crystal	space group	case	theory	remark	result
wurtzite GaN	-	Mg–Li defect pair (MgGa–LiGa), net spin 1 μB at charge -2 and 0 μB at charge -3	HISS + one-dimensional multiphonon theory with HSE06 coupling	the pair isn't bound at some charges; such values missed their lab check badly, and real capture can be far faster	direct multiphonon capture cross-section at 300 K (electron capture at charge -2) 5.9e-21 cm²
β-Ga2O3	C2/m	C on O's site next to a vacancy of O, on the O site with 3 Ga neighbours at a mean 1.91 Å and the O site with 4 Ga neighbours at a mean 2.01 Å, net spin 0 μB at charge 0 and 1 μB at charge -1	DD-r2SCAN + one-dimensional multiphonon theory with HSE06 coupling	one charge is never the lowest (negative U); one vibration describes it poorly; from an extrapolated curve; such values missed their lab check badly, and real capture can be far faster	direct multiphonon capture cross-section at 300 K (electron capture at charge 0) 4.7e-19 cm²
monoclinic HfO2	-	Li–Ti defect pair (Li_i–Ti_Hf), net spin 1 μB at charge +2 and 0 μB at charge +1	DD-r2SCAN + one-dimensional multiphonon theory with HSE06 coupling	the same atoms are lower as another defect; the host also self-traps holes; from an extrapolated curve; such values missed their lab check badly, and real capture can be far faster	direct multiphonon capture cross-section at 300 K (hole capture at charge +1) 2.1e-19 cm²
beta-Si3N4	-	H–Si defect pair (H_i–Si_N), on the N site with 3 Si neighbours at a mean 1.74 Å, net spin 1 μB at charge -1 and 0 μB at charge -2, in a metastable form at charge -1	r2SCAN + one-dimensional multiphonon theory with HSE06 coupling	one charge is never the lowest (negative U); the pair isn't bound at some charges; depends on where the coupling is taken; such values missed their lab check badly, and real capture can be far faster	direct multiphonon capture cross-section at 300 K (electron capture at charge -1) 7.9e-19 cm²
wurtzite AlN	P63mc	Na on Al's site, net spin 1 μB at charge -1 and 0 μB at charge -2	DD-r2SCAN + one-dimensional multiphonon theory with HSE06 coupling	from an extrapolated curve; other routes probably dominate; such values missed their lab check badly, and real capture can be far faster	direct multiphonon capture cross-section at 300 K (hole capture at charge -2) 6.6e-21 cm²
rhombohedral LaAlO3	-	N at the O position (NO), net spin 1 μB at charge +2 and 2 μB at charge +1, in a metastable form at charge +1	HISS + one-dimensional multiphonon theory with HSE06 coupling	one charge is never the lowest (negative U); from an extrapolated curve; near or past the s-wave limit, so it only shows fast capture; such values missed their lab check badly, and real capture can be far faster	direct multiphonon capture cross-section at 300 K (electron capture at charge +2) 3.3e-14 cm²
4H-SiC	P6_3mc, No. 186	Mg–B defect pair (MgSi–BSi), on the quasi-cubic site of Si and the quasi-cubic site of Si, net spin 2 μB at charge -1 and 1 μB at charge -2	r2SCAN + one-dimensional multiphonon theory with HSE06 coupling	the spin is unsure; from an extrapolated curve; other routes probably dominate; such values missed their lab check badly, and real capture can be far faster	direct multiphonon capture cross-section at 300 K (hole capture at charge -2) 3.1e-15 cm²
α-quartz SiO2	P3221	P on Si's site next to a vacancy of Si, net spin 2 μB at charge +1 and 1 μB at charge 0	DD-r2SCAN + one-dimensional multiphonon theory with HSE06 coupling	one vibration describes it poorly; other routes probably dominate; such values missed their lab check badly, and real capture can be far faster	direct multiphonon capture cross-section at 300 K (electron capture at charge +1) 8.7e-19 cm²
A-type La2O3	-	vanadium at the La position, net spin 0 μB at charge +2 and 1 μB at charge +1	HSE06 + one-dimensional multiphonon theory	the host also self-traps holes; such values missed their lab check badly, and real capture can be far faster	direct multiphonon capture cross-section at 300 K (hole capture at charge +1) 1.5e-19 cm²; direct multiphonon capture cross-section at 150 K (hole capture at charge +1) 7.1e-21 cm²; direct multiphonon capture cross-section at 450 K (hole capture at charge +1) 1.1e-18 cm²; direct multiphonon capture coefficient at 300 K (hole capture at charge +1) 1.1e-12 cm³/s; activation energy of the capture cross-section near 300 K (hole capture at charge +1) 0.13 eV
sinoite (Si2N2O)	-	Sb at the Si position (SbSi), net spin 0 μB at charge -1 and 1 μB at charge -2	HSE06 + one-dimensional multiphonon theory	one charge is never the lowest (negative U); the same atoms are lower as another defect; depends on where the coupling is taken; such values missed their lab check badly, and real capture can be far faster	direct multiphonon capture cross-section at 300 K (electron capture at charge -1) 7.8e-21 cm²; direct multiphonon capture cross-section at 150 K (electron capture at charge -1) 1.6e-23 cm²; direct multiphonon capture cross-section at 450 K (electron capture at charge -1) 1.1e-19 cm²; direct multiphonon capture coefficient at 300 K (electron capture at charge -1) 1.3e-13 cm³/s; activation energy of the capture cross-section near 300 K (electron capture at charge -1) 0.19 eV
α-Al2O3	R-3c, No. 167	vacancy–La defect pair (VO–LaAl), net spin 0 μB at charge 0 and 1 μB at charge -1	DD-r2SCAN + one-dimensional multiphonon theory with HSE06 coupling	such values missed their lab check badly, and real capture can be far faster	direct multiphonon capture cross-section at 300 K (electron capture at charge 0) 1.2e-17 cm²
zinc-blende GaAs	F-43m, No. 216	H–Ga defect pair (H_i–Ga_As), net spin 0 μB at charge +1 and 1 μB at charge 0	r2SCAN + one-dimensional multiphonon theory with HSE06 coupling	the spin is unsure; such values missed their lab check badly, and real capture can be far faster	direct multiphonon capture cross-section at 300 K (hole capture at charge 0) 1.1e-14 cm²